Simulation summary

| Formula | Symmetry | Theory | Result |
|---|---|---|---|
| Hf7Si8V | Pmmm, #47 | MS2 | density of electronic states g(E) within roughly 0.4 eV on either side of the Fermi level 0.495 states/eV per atom |
| Hf8Al2C3N3 | P3m1 | DFT-PBE | density of electronic states g(E) within roughly 0.4 eV on either side of the Fermi level 0.317 states/eV per atom |
| Hf5N6Zr | P-6m2, #187 | DFT-r2SCAN | density of electronic states g(E) within roughly 0.4 eV on either side of the Fermi level 0.233 states/eV per atom |
| Cr2MnSb3 | P-3m1, #164 | DFT-PBE | density of electronic states g(E) within roughly 0.4 eV on either side of the Fermi level 0.607 states/eV per atom; near-EF spin polarization 9.25 %; maximum atom-resolved spin moment 2.816 μB |